Relaxed structures from a DFT study of interstitial Be at the threading screw (c-type) dislocation in AlN (P63mc)

They can include metastable forms and reference structures, such as a clean host or a free molecule. Learned potentials proposed many of the starting structures, and made any amorphous part.

The defect in the dipole's cell (Al336BeN336, charge +2), relaxed in r2SCAN:
673
Lattice="17.0646 -18.8737 2.4891 20.2065 18.8737 -2.4891 0 0 9.9566" pbc="T T T"
N 26.641 11.696 -1.43
N 15.838 14.34 -1.366
N 17.376 11.677 -1.349
N 23.546 11.711 -1.251
N 20.453 11.706 -1.224
N 18.895 14.421 -1.139
N 21.995 14.419 -1.081
Al 14.233 9.875 -1.02
Al 26.667 9.903 -0.879
N 20.422 17.127 -0.851
Al 15.8 7.218 -0.822
Al 17.35 9.885 -0.774
Al 15.799 12.541 -0.848
Al 25.095 7.232 -0.733
Al 20.446 9.902 -0.662
Al 23.55 9.913 -0.696
Al 25.114 12.596 -0.693
Al 18.894 7.197 -0.643
Al 21.994 7.212 -0.611
Al 18.893 12.597 -0.649
Al 22 12.602 -0.596
Al 17.326 15.29 -0.571
Al 17.343 4.505 -0.546
Al 23.542 4.527 -0.482
Al 20.441 4.509 -0.444
Al 20.443 15.293 -0.433
Al 18.897 1.814 -0.208
Al 21.99 1.819 -0.178
N 4.914 4.518 -0.128
Al 1.8 0.893 0.045
Al 20.445 -0.877 0.117
Al 4.895 0.893 0.061
Al 32.807 0.885 0.107
Al 35.962 0.881 0.07
N 7.98 4.622 0.086
Al 14.129 -0.917 0.201
Al 23.563 -0.874 0.189
Al 7.936 0.936 0.232
N 9.333 2.08 0.161
N 32.799 4.477 0.156
N 28.248 -1.923 0.41
N 9.599 7.21 0.405
Al 15.776 -3.573 0.499
Al 26.685 -0.938 0.463
Al 6.453 3.603 0.463
Al 25.095 -3.586 0.612
N 11.16 4.504 0.586
N 11.155 9.891 0.559
N 29.785 -4.534 0.71
Al 11.061 1.502 0.667
N 29.707 4.463 0.675
Al 12.672 -3.521 0.819
Al 7.978 6.352 0.804
N 12.71 7.201 0.763
Al 26.622 -6.318 0.937
Al 31.312 3.516 0.869
Al 9.446 3.775 0.873
N 28.191 7.19 0.882
N 14.261 9.889 0.88
N 7.975 -4.474 1.038
Al 28.149 -3.695 1.044
N 12.874 1.96 1.038
N 26.633 9.884 1.02
N 15.812 12.589 1.047
N 31.348 -1.925 1.084
N 14.282 4.551 1.1
N 15.818 7.206 1.079
N 17.362 9.897 1.125
Al 11.134 -6.271 1.168
N 9.56 -1.728 1.201
N 26.632 4.488 1.17
Al 11.117 6.301 1.169
N 25.079 7.2 1.162
N 20.446 9.905 1.238
N 23.537 9.909 1.203
N 25.088 12.606 1.209
Al 9.575 -8.971 1.309
Al 29.741 -6.329 1.295
N 4.894 -4.462 1.323
Be 29.768 -1.643 1.304
Al 29.787 6.289 1.266
N 18.9 7.186 1.257
N 21.99 7.196 1.29
Al 12.673 8.989 1.324
N 18.901 12.618 1.25
N 21.993 12.615 1.303
N 17.347 15.331 1.324
N 17.347 4.474 1.353
N 23.538 4.492 1.419
Al 8.016 -6.284 1.537
Al 9.565 -3.606 1.494
N 6.422 -1.763 1.504
N 34.352 -1.719 1.536
N 28.18 1.754 1.453
N 20.441 4.48 1.456
Al 28.224 8.998 1.46
Al 14.234 11.67 1.472
N 20.445 15.318 1.465
Al 31.321 -3.7 1.593
N 3.335 -1.755 1.633
N 15.772 1.748 1.588
N 25.046 1.794 1.648
Al 12.703 3.678 1.559
Al 14.235 6.34 1.578
Al 15.79 8.998 1.62
N 18.883 1.772 1.692
N 21.982 1.781 1.723
Al 28.217 3.686 1.715
Al 26.655 6.333 1.661
Al 25.1 9.007 1.718
Al 17.347 11.682 1.73
Al 26.651 11.668 1.652
Al 15.793 14.362 1.707
Al 17.333 6.296 1.818
Al 18.893 8.992 1.796
Al 21.994 9.006 1.833
Al 23.55 11.701 1.827
Al 6.464 -3.596 1.893
N 1.787 0.938 1.944
Al 15.77 3.606 1.922
Al 20.438 6.302 1.925
Al 23.542 6.318 1.883
Al 20.444 11.698 1.852
Al 18.886 14.393 1.935
Al 3.351 -3.585 2.045
N 17.318 -0.927 2.006
N 20.45 -0.916 2.018
N 4.894 0.941 1.966
N 35.925 0.948 1.961
N 32.672 1.053 2.034
Al 25.087 3.639 2.023
Al 21.997 14.392 1.996
N 14.105 -0.974 2.122
N 23.576 -0.914 2.094
Al 32.759 -0.891 2.144
N 7.94 0.948 2.096
Al 18.878 3.605 2.093
Al 21.982 3.615 2.125
Al 7.882 -0.879 2.202
Al 10.675 -0.719 2.187
Al 14.135 0.948 2.192
Al 20.44 17.08 2.227
N 18.865 -14.364 2.297
N 18.886 -3.602 2.28
N 22.007 -3.598 2.323
Al 1.786 -0.896 2.331
Al 4.887 -0.899 2.306
N 26.676 -0.911 2.328
Al 35.932 -0.895 2.309
N 15.735 -14.366 2.37
N 15.762 -3.613 2.394
Al 29.172 0.559 2.427
Al 17.314 0.913 2.351
Al 20.421 0.917 2.404
Al 23.498 0.926 2.431
Al 26.45 0.912 2.416
N 10.97 0.998 2.424
N 6.47 3.63 2.368
N 17.314 -11.678 2.489
N 20.429 -11.666 2.471
N 18.879 -8.978 2.516
N 17.326 -6.291 2.495
N 20.441 -6.281 2.457
N 25.122 -3.596 2.513
N 23.526 -11.634 2.602
N 15.768 -8.994 2.619
N 21.988 -8.963 2.562
N 23.557 -6.282 2.574
Al 3.351 1.793 2.639
N 14.194 -11.677 2.663
N 14.212 -6.333 2.685
N 12.643 -3.676 2.724
Al 15.749 -1.763 2.736
Al 18.88 -1.775 2.688
Al 21.995 -1.773 2.732
Al 34.386 1.802 2.694
N 9.551 3.7 2.732
N 8.023 6.332 2.704
Al 17.319 -15.283 2.827
Al 20.422 -15.285 2.825
N 25.106 -8.98 2.752
N 26.66 -6.305 2.837
N 29.736 -1.086 2.821
Al 6.432 1.794 2.752
N 31.275 3.695 2.767
N 12.641 -8.987 2.87
Al 20.437 -4.468 2.941
N 28.204 -3.663 2.94
Al 25.096 -1.775 2.904
Al 4.908 4.495 2.947
Al 14.217 -15.289 2.978
Al 18.88 -12.585 3.009
N 11.071 -11.681 2.973
Al 17.335 -4.47 2.976
Al 9.49 1.854 3.031
Al 15.778 -12.584 3.102
Al 21.973 -12.577 3.067
Al 17.338 -9.887 3.131
Al 20.432 -9.876 3.105
Al 18.888 -7.174 3.076
Al 21.982 -7.167 3.12
N 11.085 -6.295 3.069
Al 23.539 -4.473 3.056
N 11.158 6.279 3.069
Al 23.518 -9.862 3.231
N 9.534 -8.984 3.207
Al 15.795 -7.195 3.188
N 29.78 -6.298 3.194
Al 14.247 -4.53 3.174
Al 7.976 4.527 3.217
Al 32.902 4.56 3.197
N 29.733 6.313 3.168
N 12.708 8.972 3.225
Al 12.67 -12.579 3.343
Al 14.232 -9.879 3.306
Al 25.076 -7.191 3.311
Al 12.732 -1.951 3.311
Al 31.355 1.978 3.34
N 7.956 -6.322 3.437
Al 26.609 -4.52 3.361
N 9.423 -3.717 3.364
Al 28.188 -1.873 3.351
N 28.19 9.003 3.36
N 14.267 11.666 3.369
Al 26.632 -9.88 3.487
Al 12.682 -7.19 3.466
N 31.328 -3.582 3.483
N 12.671 3.522 3.456
N 28.06 3.767 3.545
N 14.25 6.272 3.472
Al 9.564 7.191 3.475
N 15.811 8.974 3.517
Al 11.125 -9.883 3.607
Al 28.186 -7.2 3.616
N 26.601 6.355 3.556
N 25.076 9.014 3.617
Al 11.121 9.877 3.639
N 17.372 11.673 3.626
N 26.632 11.684 3.553
N 15.845 14.353 3.592
Al 11.103 -4.5 3.654
Al 11.073 4.495 3.683
N 17.351 6.269 3.717
N 18.908 8.977 3.695
N 21.995 8.996 3.734
N 23.544 11.714 3.727
Al 9.568 -7.193 3.824
Al 29.737 -4.532 3.8
N 6.425 -3.567 3.803
N 10.967 -1.374 3.787
N 15.789 3.563 3.812
Al 29.748 4.557 3.769
N 20.446 6.279 3.824
N 23.532 6.295 3.783
N 20.454 11.7 3.753
N 18.907 14.403 3.837
N 3.334 -3.56 3.944
N 29.597 1.435 3.873
N 25.069 3.601 3.926
Al 12.662 7.184 3.853
N 22.002 14.417 3.897
N 7.903 -0.862 4.049
N 32.82 -0.796 4.045
N 18.889 3.576 3.991
N 21.984 3.582 4.023
Al 28.212 7.231 3.954
Al 14.228 9.87 3.96
N 14.128 0.868 4.107
Al 26.658 9.899 4.103
Al 15.797 12.549 4.119
N 20.453 17.115 4.128
Al 7.965 -4.581 4.153
Al 9.287 -2.046 4.19
Al 31.219 -1.808 4.163
N 1.786 -0.866 4.23
N 4.876 -0.867 4.205
N 35.947 -0.86 4.205
N 17.315 0.88 4.244
Al 14.196 4.484 4.154
Al 15.775 7.186 4.156
Al 25.077 7.25 4.246
Al 17.341 9.877 4.202
N 20.433 0.887 4.302
N 23.523 0.893 4.329
N 26.543 0.912 4.254
Al 12.457 1.765 4.264
Al 26.582 4.641 4.289
Al 18.882 7.192 4.333
Al 20.441 9.899 4.316
Al 23.544 9.918 4.283
Al 18.895 12.585 4.329
Al 25.113 12.599 4.286
Al 4.897 -4.489 4.401
Al 27.916 2.102 4.362
Al 17.311 4.495 4.429
Al 21.984 7.212 4.368
Al 22 12.601 4.383
Al 17.344 15.262 4.408
N 3.385 1.822 4.539
Al 20.425 4.508 4.533
Al 23.522 4.529 4.497
Al 20.451 15.285 4.545
Al 6.429 -1.798 4.639
N 15.817 -1.818 4.632
N 18.913 -1.801 4.588
N 22.036 -1.795 4.633
Al 34.365 -1.79 4.599
Al 15.708 1.804 4.608
N 34.482 1.86 4.576
N 20.423 -15.25 4.725
N 17.306 -15.245 4.725
Al 3.342 -1.796 4.717
N 6.52 1.817 4.654
N 20.46 -4.483 4.842
N 25.189 -1.791 4.803
Al 18.859 1.812 4.763
Al 21.965 1.823 4.809
Al 25.038 1.852 4.789
N 4.943 4.51 4.85
N 14.187 -15.226 4.867
N 18.879 -12.565 4.908
N 17.345 -4.496 4.876
N 9.706 1.86 4.888
N 15.762 -12.559 5
N 21.988 -12.559 4.968
N 17.335 -9.882 5.03
N 20.442 -9.87 5.005
N 18.895 -7.181 4.977
N 22.007 -7.172 5.021
N 23.585 -4.481 4.959
Al 1.831 0.896 5.021
Al 36.023 0.901 5.025
Al 17.31 -17.075 5.123
N 23.548 -9.863 5.13
N 15.796 -7.215 5.086
N 14.274 -4.605 5.07
N 12.916 -2.065 5.146
Al 17.356 -0.877 5.079
Al 20.455 -0.876 5.096
Al 4.939 0.89 5.05
N 8.061 4.52 5.108
N 32.938 4.67 5.087
N 12.649 -12.521 5.229
N 14.213 -9.863 5.203
N 25.117 -7.187 5.209
Al 14.311 -0.921 5.227
Al 23.569 -0.869 5.173
Al 8.132 0.929 5.161
Al 33.024 0.923 5.162
N 31.634 2.148 5.186
N 26.692 -4.494 5.255
N 28.412 -1.761 5.277
Al 18.877 -14.382 5.375
N 26.666 -9.885 5.385
N 12.652 -7.194 5.368
Al 18.898 -3.57 5.359
Al 22.002 -3.569 5.402
Al 26.718 -0.876 5.393
N 9.612 7.196 5.373
Al 15.779 -14.376 5.455
Al 20.431 -11.676 5.549
N 11.091 -9.876 5.508
N 28.226 -7.203 5.514
Al 20.442 -6.266 5.536
Al 15.799 -3.587 5.461
Al 6.48 3.586 5.458
N 11.154 9.877 5.537
Al 17.34 -11.682 5.568
Al 18.89 -8.974 5.593
Al 21.982 -8.966 5.642
Al 17.348 -6.275 5.569
N 11.09 -4.491 5.554
Al 25.103 -3.572 5.605
Al 11.183 -1.494 5.642
Al 29.902 1.595 5.648
N 11.182 4.5 5.577
Al 14.242 -11.656 5.733
Al 23.516 -11.663 5.689
Al 15.803 -8.988 5.698
N 9.538 -7.188 5.725
Al 23.543 -6.271 5.654
N 29.794 -4.524 5.69
N 29.734 4.535 5.654
N 12.706 7.187 5.749
Al 25.083 -8.983 5.831
Al 14.273 -6.337 5.777
Al 9.582 3.528 5.796
Al 8.019 6.295 5.775
Al 12.683 -8.979 5.948
Al 26.64 -6.296 5.914
Al 12.803 -3.761 5.853
Al 31.472 3.878 5.853
N 28.185 7.224 5.856
N 14.26 9.872 5.857
Al 28.205 -3.596 5.991
N 9.371 -1.949 6.003
N 14.27 4.482 6.036
N 26.64 9.914 6.002
N 15.834 12.541 6.018
Al 11.13 -11.658 6.06
Al 11.131 -6.287 6.132
N 7.963 -4.539 6.058
N 31.372 -1.844 6.07
N 15.811 7.184 6.051
N 25.073 7.229 6.146
N 17.366 9.877 6.1
N 12.686 1.734 6.202
N 28.115 1.964 6.186
N 26.605 4.572 6.186
Al 11.114 6.28 6.159
Al 29.779 6.341 6.249
N 18.902 7.181 6.234
N 20.448 9.904 6.217
N 23.537 9.92 6.183
N 18.906 12.608 6.231
N 25.098 12.621 6.185
Al 9.575 -8.972 6.283
Al 29.74 -6.32 6.278
N 4.895 -4.457 6.301
N 17.347 4.476 6.332
N 21.99 7.198 6.269
Al 12.674 8.977 6.303
N 21.997 12.619 6.282
N 17.353 15.308 6.315
N 20.447 4.479 6.434
N 23.539 4.491 6.397
Al 28.226 9.024 6.44
Al 14.238 11.652 6.444
N 20.451 15.317 6.444
Al 8.009 -6.324 6.539
Al 9.542 -3.668 6.523
Al 31.323 -3.669 6.52
N 34.416 -1.776 6.502
N 6.472 -1.735 6.535
N 15.822 1.776 6.511
Al 12.681 3.615 6.49
Al 14.23 6.294 6.532
N 3.358 -1.754 6.619
Al 29.828 -1.037 6.561
Al 28.18 3.716 6.636
Al 15.789 8.981 6.592
Al 26.672 11.707 6.631
N 18.903 1.775 6.664
N 22.009 1.78 6.708
N 25.124 1.784 6.679
Al 26.649 6.378 6.654
Al 25.102 9.031 6.7
Al 17.359 11.656 6.708
Al 15.827 14.288 6.689
Al 17.334 6.295 6.796
Al 18.898 8.985 6.774
Al 21.998 9.008 6.811
Al 20.451 11.697 6.831
Al 23.558 11.712 6.805
Al 6.471 -3.591 6.873
N 1.837 0.936 6.921
N 4.947 0.942 6.945
N 36.043 0.938 6.926
Al 15.777 3.609 6.899
Al 20.442 6.301 6.903
Al 23.545 6.321 6.859
Al 18.897 14.386 6.917
N 17.346 -17.042 7.017
Al 3.357 -3.584 7.027
N 17.36 -0.925 6.985
N 20.471 -0.916 6.997
N 33.11 0.887 7.01
Al 25.097 3.644 7.002
Al 22.007 14.397 6.974
Al 8.105 -0.935 7.148
N 14.307 -0.94 7.093
N 23.598 -0.916 7.069
Al 32.875 -0.944 7.134
N 30.274 0.738 7.137
N 8.153 0.986 7.081
Al 18.885 3.606 7.068
Al 21.991 3.614 7.106
Al 11.579 0.712 7.182
Al 14.366 0.887 7.204
Al 20.441 17.081 7.201
N 18.888 -14.361 7.276
N 18.9 -3.601 7.26
N 22.015 -3.597 7.301
Al 1.809 -0.898 7.31
Al 4.926 -0.898 7.289
N 26.767 -0.913 7.287
Al 35.968 -0.903 7.274
Al 17.354 0.915 7.326
Al 26.739 0.996 7.316
N 15.779 -14.345 7.354
N 20.448 -6.283 7.436
N 15.784 -3.615 7.367
N 11.27 -1.005 7.412
Al 20.445 0.917 7.381
Al 23.555 0.924 7.401
N 6.494 3.627 7.353
N 17.333 -11.667 7.468
N 20.444 -11.669 7.45
N 18.889 -8.977 7.494
N 21.998 -8.972 7.541
N 17.337 -6.29 7.47
N 25.129 -3.587 7.5
N 23.552 -11.666 7.586
N 14.234 -11.617 7.633
N 15.783 -8.975 7.598
N 23.562 -6.282 7.554
Al 3.389 1.793 7.615
Al 31.658 1.891 7.631
N 25.109 -8.99 7.729
N 14.229 -6.317 7.678
N 12.699 -3.693 7.713
Al 18.905 -1.774 7.671
Al 22.015 -1.771 7.711
Al 6.509 1.777 7.688
Al 34.555 1.784 7.707
N 9.611 3.684 7.701
N 31.357 3.706 7.713
N 8.038 6.343 7.666
Al 17.345 -15.278 7.807
Al 20.443 -15.285 7.803
N 12.648 -8.969 7.849
N 26.66 -6.322 7.807
Al 15.819 -1.779 7.757
Al 14.252 -15.253 7.935
Al 20.447 -4.469 7.92
N 28.211 -3.685 7.882
Al 25.144 -1.745 7.856
Al 4.923 4.489 7.929
Al 18.892 -12.583 7.987
Al 21.986 -12.587 8.049
N 11.089 -11.65 7.966
N 11.09 -6.268 8.034
Al 17.349 -4.474 7.952
Al 23.545 -4.468 8.036
Al 12.76 -1.847 8.022
Al 15.796 -12.565 8.074
Al 17.347 -9.879 8.11
Al 20.439 -9.879 8.084
Al 18.895 -7.174 8.055
Al 21.988 -7.172 8.098
Al 8.006 4.541 8.146
N 11.162 6.301 8.06
N 29.737 6.275 8.148
Al 23.529 -9.882 8.208
N 9.538 -8.957 8.185
Al 15.809 -7.184 8.175
N 29.775 -6.327 8.175
Al 14.276 -4.513 8.201
Al 32.938 4.537 8.221
N 12.711 8.984 8.203
Al 12.731 -12.482 8.334
Al 14.251 -9.845 8.287
Al 25.076 -7.201 8.286
Al 26.612 -4.538 8.312
Al 9.524 1.962 8.286
N 28.196 8.992 8.34
N 14.27 11.666 8.344
Al 12.686 -7.174 8.439
N 7.995 -6.26 8.434
N 31.392 -3.738 8.408
N 9.574 -3.516 8.421
N 29.848 -1.364 8.416
N 12.825 3.722 8.359
N 14.291 6.327 8.433
Al 26.632 -9.896 8.464
Al 28.155 -1.97 8.489
N 28.163 3.583 8.543
N 26.634 6.319 8.549
Al 9.566 7.196 8.459
N 15.823 8.992 8.493
Al 11.128 -9.855 8.589
Al 28.181 -7.215 8.596
Al 11.147 4.511 8.643
N 25.088 9.006 8.597
Al 11.12 9.876 8.617
Al 11.174 -4.484 8.653
Al 29.821 4.499 8.734
N 17.365 6.279 8.698
N 18.914 8.981 8.674
N 21.999 8.996 8.712
Al 9.584 -7.168 8.815
Al 29.748 -4.56 8.76
N 6.454 -3.55 8.764
N 11.286 1.371 8.775
N 15.822 3.577 8.809
N 20.456 6.28 8.802
N 23.543 6.291 8.757
Al 12.679 7.2 8.819
N 3.349 -3.558 8.926
Al 30.225 0.324 8.865
N 25.09 3.596 8.897
Al 28.232 7.216 8.943
N 32.8 -0.893 9.022
N 18.91 3.576 8.967
N 22.001 3.582 9.005
Al 8.044 -4.471 9.113
N 8.112 -0.856 9.062
N 14.35 0.868 9.051
Al 31.377 -2.086 9.22
Al 9.779 -1.753 9.216
N 1.794 -0.868 9.21
N 4.924 -0.865 9.183
N 35.939 -0.866 9.177
N 17.373 0.881 9.225
N 26.673 0.908 9.237
Al 12.962 2.053 9.183
Al 14.279 4.592 9.153
Al 26.638 4.579 9.241
N 20.457 0.885 9.279
N 23.552 0.881 9.295
Al 4.924 -4.474 9.377
N 3.347 1.822 9.514
Al 6.529 -1.789 9.557
N 18.892 -1.8 9.572
N 22.027 -1.797 9.613
Al 34.374 -1.8 9.588
N 31.166 1.699 9.624
N 6.438 1.834 9.583
Al 15.816 1.81 9.649
N 34.367 1.81 9.609
Al 27.979 2.066 9.604
N 17.33 -15.247 9.71
N 20.441 -15.249 9.703
Al 3.368 -1.792 9.688
N 15.745 -1.803 9.659
Al 25.075 1.838 9.704
N 14.218 -15.25 9.844
N 20.45 -4.483 9.821
N 25.173 -1.795 9.766
N 18.883 -12.562 9.888
N 21.993 -12.563 9.949
N 17.322 -4.488 9.855
N 23.572 -4.486 9.937
N 12.563 -1.852 9.879
N 15.767 -12.556 9.975
N 17.328 -9.873 10.01
N 20.44 -9.869 9.984
N 18.885 -7.177 9.957
N 22 -7.173 9.998
Al 17.368 -17.079 10.105
N 23.545 -9.866 10.105
N 15.772 -7.186 10.073
N 14.198 -4.509 10.092
Al 17.324 -0.876 10.068
N 12.669 -12.538 10.236
N 14.211 -9.861 10.187
N 25.105 -7.2 10.186
N 26.661 -4.543 10.213
N 12.638 -7.187 10.338
Al 18.885 -3.569 10.337
Al 15.795 -14.373 10.424
Al 18.891 -14.379 10.354
N 26.664 -9.884 10.364
Al 21.993 -3.57 10.38
Al 17.341 -11.677 10.545
Al 20.435 -11.676 10.527
N 11.089 -9.881 10.487
N 28.219 -7.208 10.496
Al 20.436 -6.266 10.514
N 11.07 -4.492 10.546
Al 18.887 -8.971 10.572
Al 21.98 -8.967 10.618
Al 17.337 -6.268 10.553
Al 23.536 -6.275 10.63
Al 14.252 -11.655 10.725
Al 23.522 -11.665 10.659
Al 15.793 -8.972 10.68
N 9.541 -7.182 10.712
Al 25.078 -8.989 10.808
Al 14.233 -6.285 10.75
Al 12.68 -8.972 10.927
Al 11.131 -11.668 11.035
N 17.294 -17.055 12.008
